a t-ZrO₂ (001) slab in vacuum (P42/nmc, 3 cation layers) (indices defined for lattice constants 3.6, 3.6, 5.2 Å, nothing adsorbed) was studied in HSE06 on r²SCAN+rVV10 geometries (remark: not checked against measurements), where its E_surf (mean of both faces) equals 1.23 J/m^2, its excess energy over the monoclinic bulk crystal (space group P21/c) equals 756.3 meV per cation, its bulk energy difference ΔE, parent phase minus monoclinic (P21/c) phase equals 95.3 meV per cation and its absolute difference in E_vac between the top and bottom surfaces equals 0.01 eV.
a Pca2_1 Hf₀.₅Zr₀.₅O₂ (010) slab in vacuum (6 cation layers) (polarization along the c axis, alternating Hf/Zr layers, coverage of 2 HF per 27 Å² on each surface) was studied in LDA on r²SCAN+rVV10 geometries (remark: not checked against measurements), where its E_surf (mean of both faces, relative to the crystal and free HF at 0 K) equals -1.06 J/m^2, its energy above the monoclinic bulk (space group P21/c), with HF referenced to the free molecule at 0 K equals -249.2 meV per cation, its bulk energy difference ΔE, parent phase minus monoclinic (P21/c) phase equals 43.3 meV per cation and its reaction energy per HF taken up by the bare film (negative if exothermic) equals -2.556 eV.
a Pca2_1 HfO₂ (011) slab in vacuum (8 cation layers) (polar axis c, in-plane lattice relaxed, with areas as cut, with 1 × (OH⁻ added on the positive face and H⁺ added on the negative face) per 37 Å² cell) was studied in HSE06 on r²SCAN+rVV10 geometries (remark: not checked against measurements), where its E_surf (mean of both faces, relative to the crystal and free H2O at 0 K) equals 1.10 J/m^2, its energy above the monoclinic bulk (space group P21/c), with H₂O referenced to the free molecule at 0 K equals 390.2 meV per cation and its bulk energy difference ΔE, parent phase minus monoclinic (P21/c) phase equals 72.4 meV per cation.
Within r²SCAN+rVV10, an unsupported orthorhombic TiO₂(001) film (α-PbO₂ type, Pbcn, 10 cation layers) (indices defined for lattice constants 4.5, 5.5, 4.9 Å, nothing adsorbed) (remark: not checked against measurements) is found to have an E_surf (mean of both faces) of 1.55 J/m^2 and an absolute difference in E_vac between the top and bottom surfaces of 0.00 eV.
AlIr(1 0 0) in Pm3̄m (outer planes as cut: Ir/Al/Ir/Al at depths of 0.0/1.5/3.0/4.5 Å) was studied in rev-vdW-DF2 (remark: not checked against measurements), where its E_surf (at mid-range chemical potentials) equals 3.56 J/m^2, its E_surf (Al-poor limit) equals 2.91 J/m^2 and its E_surf (Al-rich limit) equals 4.22 J/m^2.
Within one-shot HSE06 on r²SCAN+rVV10 orbitals and geometries, a free-standing (110)-cut slab of CaF₂-type CeO₂ (Fm-3m) containing 8 cation planes (2 O adsorbed as peroxide per 42 Å² cell on each surface) (remark: not checked against measurements) is found to have an E_surf (mean of both faces, relative to the crystal and free O2 at 0 K) of 1.49 J/m^2, an energy relative to the bulk cubic (fluorite, Fm-3m) phase and free O2 at 0 K of 482.8 meV per cation, an adsorption energy per O atom as peroxide, relative to the bare film and O₂ (negative if favorable) of 0.420 eV and an ionisation potential shift relative to the clean slab (measured from the bulk valence band maximum, averaged over the two faces) of 1.30 eV.